Within DD-RSH-CAM, B on Ga's site in beta-Ga2O3 (C2/m) (on the 4i site with 4 O neighbours at a mean 1.85 Å) is found to have a displacement of the B atom from the lattice site (charge +1) of 0.67 Å.